DFT results

Crystal & Symmetry & Case & Theory & Remark & γ$_{surf}$ [J/m^2] \\
\hline
Ca4Ag2InGa & R-3m & (11-20) surface, 7.8 Å film & HSE06 & doubtful: it includes the strain energy of another functional's geometry & 0.7 \\
HgGeSe & Pmn21 & (100) surface, 11.6 Å film & PBEsol+D3(BJ) & doubtful: it includes the strain energy of another functional's geometry & 0.5 \\
Rb$_{2}$TeO$_{2}$F$_{4}$ (101) surface & I4/m, No. 87 & thickness t = 10.2 Å & HSE06 & - & 0.1 \\
La$_{3}$AlO (100) surface & Cmcm, No. 63 & thickness t = 5.7 Å & r²SCAN & - & 0.9 \\
La2ScAg & P4mm & (110) surface, 15.1 Å film & WC & doubtful: it includes the strain energy of another functional's geometry & 1.0 \\
Sc$_{3}$BiTe$_{2}$ (110) surface & I4/mmm, No. 139 & thickness t = 5.8 Å & TM & doubtful: it includes the strain energy of another functional's geometry & 0.4 \\
Mg3TiNi4 & P4/mmm & (110) surface, 4.2 Å film & HSE06 & doubtful: it includes the strain energy of another functional's geometry & 1.3 \\
Ba$_{2}$Au$_{5}$Ga (100) surface & I4mm, No. 107 & thickness t = 9.8 Å & optB88-vdW & doubtful: it includes the strain energy of another functional's geometry & 0.8 \\